DFT-r2SCAN gives CsLuW2O8 (cesium lutetium tungsten oxide) (P-3m1, No. 164) an electronic permittivity by r2SCAN of 2.71.
DFT-r2SCAN predicts that RaWS4 (radium tungsten sulfide) (I41/acd, No. 142) has an electronic permittivity by r2SCAN of 3.88.
DFT-r2SCAN gives As2Ga2HgIn2P6Sn2Zn (P1, No. 1) an electronic permittivity by r2SCAN of 11.40.
DFT-r2SCAN gives AlO20Ti5WZr3 (P-1, No. 2) an electronic permittivity by r2SCAN of 5.86.
DFT-r2SCAN predicts that In3Ga4Al5As12 (indium gallium aluminum arsenide) (I-4, No. 82) has an electronic permittivity by r2SCAN of 10.14.
DFT-r2SCAN predicts that cubic antiperovskite BiNSr3 has an electronic permittivity by r2SCAN of 9.30.
DFT-r2SCAN gives BaCu2GeS2Se2 (C2, No. 5) an electronic permittivity by r2SCAN of 6.46.
DFT-r2SCAN predicts that Ac6P5RbTe2 (R-3m, No. 166) has an electronic permittivity by r2SCAN of 9.23.
DFT-r2SCAN predicts that F4O4Sn3 (Pbcn, No. 60) has an electronic permittivity by r2SCAN of 3.17.
DFT-r2SCAN predicts that Sc2O2(SeO3) (P21/c) has an electronic permittivity by r2SCAN of 3.75.
DFT-r2SCAN predicts that PbTb2I2 (lead terbium iodide) (P-3m1, No. 164) has an electronic permittivity by r2SCAN of 12.77.
DFT-r2SCAN gives AlGeLaO6Sr (R3, No. 146) an electronic permittivity by r2SCAN of 4.12.
DFT-r2SCAN predicts that Zr(TeO3)2 (P21/c) has an electronic permittivity by r2SCAN of 3.72.
DFT-r2SCAN gives Ca2MgTe3 (P63/mcm) an electronic permittivity by r2SCAN of 6.37.
DFT-r2SCAN predicts that CdBe4Te5 (cadmium beryllium telluride) (P-4m2, No. 115) has an electronic permittivity by r2SCAN of 7.13.
DFT-r2SCAN predicts that Na2GaIO6 (P21/c) has an electronic permittivity by r2SCAN of 3.89.
DFT-r2SCAN gives CF35OP7S (P3m1, No. 156) an electronic permittivity by r2SCAN of 1.84.
DFT-r2SCAN gives Mg3CdS4 (P-43m) an electronic permittivity by r2SCAN of 4.13.
DFT-r2SCAN predicts that Cs2AgVTe4 (cesium silver vanadium telluride) (Fddd, No. 70) has an electronic permittivity by r2SCAN of 6.08.
DFT-r2SCAN predicts that Cs3CuLi2S2Se (Pmmn, No. 59) has an electronic permittivity by r2SCAN of 4.68.
DFT-r2SCAN predicts that As4Mg9Te5Zn2 (R-3m, No. 166) has an electronic permittivity by r2SCAN of 8.94.
DFT-r2SCAN predicts that MgCd3S4 (magnesium cadmium sulfide) (Pm-3m, No. 221) has an electronic permittivity by r2SCAN of 7.03.
DFT-r2SCAN predicts that AlP (aluminum phosphide) (P2/m, No. 10) has an electronic permittivity by r2SCAN of 7.53. Experiment gives AlP (cubic, F-43m) an electronic permittivity of 7.4.
DFT-r2SCAN predicts that BaHfSe3 (barium hafnium selenide) (Pnma, No. 62) has an electronic permittivity by r2SCAN of 8.51.